First-principles data

Ca5Pt3 (I4/mcm) by r2SCAN, from the Fermi surface -> ⟨ħω_p⟩ 2.67 eV
CaCu2Si2 (I4/mmm) by r2SCAN meta-GGA -> phonon-limited resistivity at 300 K along the most conductive direction (r2SCAN) 6.87 μΩ·cm, ratio of the largest to the smallest principal resistivity calculated with r2SCAN 1.41, electrical resistivity due to phonon scattering at 77 K, calculated with Ziman's formula and the r2SCAN functional 1.03 μΩ·cm, temperature coefficient of the phonon-limited resistivity at 300 K in r2SCAN 0.393 % per K, Drude relaxation time at 300 K (r2SCAN) 16.2 fs, ħω_p (r²SCAN) 5.95 eV
La2ZnSb4 (P-4m2) by DFT (PBE) -> transport spin polarisation Pt (negative for minority spin) 0.0 %, largest minus smallest principal plasma frequency 3.24 eV
NiAs-type titanium monoselenide by r2SCAN meta-GGA -> α_sol (flat surface) 51 %, visible light transmission (VLT) at 200 nm film thickness 0.0 %
NaZrS2 (P6_3/mmc) by DFT (PBE) -> lowest plasma frequency ωp along any direction 1.40 eV, free-carrier plasma frequency along the direction where it is highest 4.55 eV, rms electron velocity at the Fermi level 5.30 10⁵ m/s, ρλ product 18.4 10⁻¹⁶ Ω m², minimum ρλ over the transport axes 12.9 10⁻¹⁶ Ω m², product of bulk resistivity and mean free path along the least favourable axis 131.9 10⁻¹⁶ Ω m²
CaZn5 (P6/mmm) by anisotropic Eliashberg theory in PBEsol -> anisotropic Eliashberg Tc 0.4 K
sodium niobium oxide (NaNbO3) (Pnma) by r2SCAN meta-GGA -> formation energy per atom -2.73 eV atom⁻¹ [experimental value: NaNbO3 (rhombic, Pbcm): formation enthalpy -1325 kJ/mol (298 K)]
Cs2YAcS4 (P2/m) by DFT (PBEsol) -> electronic contribution to the dielectric constant 4.94, min. optical phonon freq. (Γ point) 44 cm⁻¹, maximum zone-center phonon frequency with LO-TO splitting 279 cm⁻¹
ordered Na1.75Li0.25O (P4_2/mmc) by r2SCAN meta-GGA -> calculated minimum direct band gap 2.81 eV
BaAl2Te4 (P4/nbm) by r2SCAN+rVV10 -> formation energy per atom -1.06 eV atom⁻¹
KNbMoN4 (I-4) by r2SCAN meta-GGA -> mean atomic volume 20.4 Å³ per atom
aluminium oxyiodide (AlOI) (Pmmn) by r2SCAN+rVV10 -> mean atomic volume 19.1 Å³ per atom